{"compound": "Ti2WAl", "space_group": "P4/mmm", "method": "DFT (PBEsol)", "orientationally averaged ρλ figure of merit [10⁻¹⁶ Ω m²]": 12.09, "resistivity–mean free path product in the basal plane [10⁻¹⁶ Ω m²]": 10.72, "ρλ product along [001] [10⁻¹⁶ Ω m²]": 16.21, "ν_VRH": 0.279, "longitudinal sound velocity v_l (polycrystalline) [km/s]": 5.671, "transverse sound velocity v_t of the polycrystalline aggregate [km/s]": 3.139}
{"compound": "Sc2GaN3", "space_group": "I4/mmm", "system": "+2% biaxial strain in the (001) plane, other dimensions held", "method": "DFT (PBEsol)", "calculated lowest direct bandgap [eV]": 0.468}